Simulation summary

AgAuC2N2S2 in Cc was studied in HSE06, where its ΔHf equals 0.23 eV/atom.
Ca2GdYLi4Pb4 in C2/m was studied in r²SCAN, where its ΔHf equals -0.62 eV/atom.
Within r²SCAN, Ru3Rh5 in Pmm2 is found to have a ΔHf of 0.01 eV/atom.
Within PBEsol, dicesium uranium hexabromide in Fm-3m is found to have a ΔHf of -1.70 eV/atom.
Within SevenNet-l3i5 (machine-learned potential), Ti3Ni4Ge2Si2 in Immm is found to have a ΔHf of -0.72 eV/atom.
TiTcPtAl in F-43m was studied in r2SCAN+rVV10+SOC, where its ΔHf equals -0.94 eV/atom.
Within PBEsol, ordered Cs0.5Rb0.5HBr2 in I422 is found to have a ΔHf of -1.18 eV/atom.
Within r²SCAN, Ge5Sb3 in Pm-3m is found to have a ΔHf of 0.28 eV/atom.